Calculated properties

We ran r2SCAN+rVV10 on an unsupported 5-cation-layer (111) slab cleaved from ferroelectric o-HfO2 (Pca21) (polar c axis, coverage of 3 NH3 per 45 Å² on each face) (remark: not checked against measurements; sensitive to the arrangement of H; the k-mesh can miss a band edge) and found that its electron affinity (from the bulk band edge, polarization's positive face) is -1.15 eV and its electron affinity (from the bulk band edge, polarization's negative face) is 0.44 eV.
When an unsupported 8-cation-layer (110) slab cleaved from ferroelectric o-ZrO2 (Pca21) (polar c axis, coverage of 1 H2O per 37 Å² on each face) is calculated with one-shot HSE06 on r2SCAN+rVV10 orbitals and geometries (remark: not checked against measurements; sensitive to the arrangement of H; the k-mesh can miss a band edge), the electron affinity (from the bulk band edge, mean of both faces) is 1.51 eV.
When a free-standing (010) slab of monoclinic (P21/c) Hf0.5Zr0.5O2 with 6 cation layers (Hf and Zr occupying alternate planes, -3% equibiaxial strain, adsorbate-free) is calculated with HSE06 on r2SCAN+rVV10 geometries (remark: not checked against measurements; the k-mesh can miss a band edge), the electron affinity (from the bulk band edge, face with the higher vacuum level) is 3.62 eV and the electron affinity (from the bulk band edge, face with the lower vacuum level) is 3.58 eV.